compound & space group & system & method & remark & energy of formation [eV] \\
\hline
hafnium zinc indium nitride (Hf$_4$ZnInN$_2$) & P-6m2 & neutral Vac$_\text{N}$, relative to the pure elements, supercell of 32 atoms & LDA & doubtful: it includes the strain energy of another functional's geometry & 5.74 \\
manganese gallium oxide (MnGa$_2$O$_4$) & I-4 & neutral Vac$_\text{Ga}$ (site 1 of 2), relative to the pure elements, supercell of 35 atoms & r²SCAN & - & 5.93 \\
intermetallic Ba$_2$Sr$_3$InGa$_5$ & P-6m2 & neutral Vac$_\text{Ga}$ (4-fold site), relative to the pure elements, supercell of 33 atoms & r²SCAN & - & 1.43 \\
Ga$_6$P$_3$AsSb$_2$ & P3m1 & neutral Vac$_\text{Ga}$ (site 1 of 6), relative to the pure elements, supercell of 36 atoms & PBEsol+D3(BJ) & doubtful: it includes the strain energy of another functional's geometry & 2.24 \\
InAl3As2Sb2 & R3m & neutral Sb-on-Al antisite (next to 1 As and 3 Sb), 32-atom cell, from the pure elements & r2SCAN+rVV10 & doubtful & 2.40 \\
YAlCO & R-3m & neutral Al$_\text{Y}$ (next to 6 O), relative to the pure elements, supercell of 32 atoms & PET-OMat-S (machine-learned potential) & - & 2.49 \\
lanthanum yttrium rhodium antimonide (La$_2$YRh$_4$Sb$_3$) & P-4m2 & neutral Rh$_\text{i}$, relative to the pure elements, supercell of 30 atoms & PBEsol & - & -0.38 \\
CaB2NbO6 & R-3 & neutral Li interstitial, 40-atom cell, from the pure elements & PET-OMAD-S (machine-learned potential) & - & 0.67 \\
MgKRbH₄ & I4mm & neutral antisite K on the Rb sublattice, 63-atom cell, chemical potentials of the pure elements & r²SCAN & - & -0.08 \\
barium chromium niobium oxide (Ba$_2$CrNbO$_6$) & Fm-3m & neutral Vac$_\text{O}$, relative to the pure elements, supercell of 40 atoms & HSE06 & not the ground state; doubtful: it includes the strain energy of another functional's geometry & 5.55 \\
intermetallic Mg$_8$Au$_3$Bi$_2$ & Cmmm & neutral Vac$_\text{Au}$ (12-fold site), relative to the pure elements, supercell of 26 atoms & mBEEF & doubtful: it includes the strain energy of another functional's geometry & 1.28 \\
intermetallic Y$_4$Bi$_3$ & I-43d & neutral Vac$_\text{Y}$, supercell of 28 atoms, under yttrium-rich conditions & MACE-MPA-0 (machine-learned potential) & - & 0.80 \\